1. Sc8C3NS3 [R-3m]: r2SCAN+SOC density of states N(E) averaged over approximately EF ± 0.4 eV 0.295 states/eV per atom
2. FePd3 [C2/m], Ag substituting for Pd (site 3 of 3), 1 in 24: HSE06 density of states N(E) averaged over approximately EF ± 0.4 eV 0.361 states/eV per atom, spin polarization around the Fermi energy -45.31 %, net spin magnetisation per cell 35.22 μ_B, largest atomic spin magnetic moment 3.834 μ_B
3. Ti2WTa3C6 [P-1], neutral tantalum-on-titanium antisite defect (Ta_Ti), 24-atom cell: HSE03+SOC density of states N(E) averaged over approximately EF ± 0.4 eV 0.258 states/eV per atom
4. Ta3HfC2As2 [P3m1], neutral carbon vacancy (V_C) (next to 6 Ta), 32-atom cell: PBEsol density of states N(E) averaged over approximately EF ± 0.4 eV 0.321 states/eV per atom
5. Ag2GeSiTe4 [Fmm2]: PBEsol density of states N(E) averaged over approximately EF ± 0.4 eV 0.144 states/eV per atom, G_VRH 14.18 GPa, Young's modulus (Voigt–Reuss–Hill average) 37.99 GPa, ν_VRH 0.339
6. MgSn2 [P-62m], Au substituting for Mg, 1 in 12: SG4 density of states N(E) averaged over approximately EF ± 0.4 eV 0.484 states/eV per atom
7. Au12Ge [Im-3], copper-on-gold substitution (Cu_Au), 4.17% Cu: r2SCAN+SOC (remark: doubtful) density of states N(E) averaged over approximately EF ± 0.4 eV 0.350 states/eV per atom
8. IrNi3Zr2 [R-3m]: PBEsol density of states N(E) averaged over approximately EF ± 0.4 eV 0.982 states/eV per atom
9. RuCrNb2N2 [P4mm], neutral ruthenium-on-chromium antisite defect (Ru_Cr), 24-atom cell: HSE06 density of states N(E) averaged over approximately EF ± 0.4 eV 0.383 states/eV per atom
10. La2ZnRhO6 [P21/c]: PBEsol density of states N(E) averaged over approximately EF ± 0.4 eV 0.530 states/eV per atom, spin polarization around the Fermi energy -33.16 %, largest atomic spin magnetic moment 0.482 μ_B
11. CaPt3B [P-6m2], neutral Pt vacancy, 30-atom cell: LDA density of states N(E) averaged over approximately EF ± 0.4 eV 0.241 states/eV per atom
12. RuCuAl4 [P4/mmm], neutral Cu vacancy, under +0.75% of biaxial strain in the (001) plane, 24-atom cell: MS2 density of states N(E) averaged over approximately EF ± 0.4 eV 0.474 states/eV per atom
13. Mg6SrGe2 [P4/mmm], silicon-on-germanium substitution (Si_Ge), 1 in 8: HSE06 density of states N(E) averaged over approximately EF ± 0.4 eV 0.282 states/eV per atom
14. ZnAgPt2Sc4 [R-3m]: r2SCAN+SOC density of states N(E) averaged over approximately EF ± 0.4 eV 0.580 states/eV per atom
15. VTiCN [R3m], neutral C vacancy (next to 6 V), 32-atom cell: PBEsol density of states N(E) averaged over approximately EF ± 0.4 eV 0.444 states/eV per atom
16. CrRh3 [P-6m2], Cu substituting for Rh (next to 3 Cr and 9 Rh), 1 in 27: HSE06 density of states N(E) averaged over approximately EF ± 0.4 eV 0.730 states/eV per atom